Calculated properties

| Formula | Space group | Method | Mean density of states in a window of roughly ±0.2 eV centred on EF [states/eV per atom] |
|---|---|---|---|
| tetragonal SnTe₄Zr | P-4m2, no. 115 | AM05 | 0.542 |